DFT results

| Formula | Case | Functional | Result |
|---|---|---|---|
| H-covered Ge(001)-2×1 | reaction SiH2Cl2(g) + H* → SiHCl2* + H2(g) (exchange with a surface group; the two bonds swap partners) at a surface Ge atom, 2.56 nm² cell | r2SCAN+rVV10 | length of the newly formed Si-Ge bond in the product 2.37 Å |
| clean Si(001)-2×1 whose outermost atomic layer is Ge | reaction SiHCl3(g) → SiHCl2* + Cl* (dissociative adsorption; the two halves go to the two atoms of one dimer) at whichever two nearby dimer atoms give the lowest path (bare Ge and bare Ge), 2.36 nm² slab cell | r2SCAN+rVV10 | length of the newly formed Si-Ge bond in the product 2.36 Å; length of the newly formed Cl-Ge bond in the product 2.20 Å |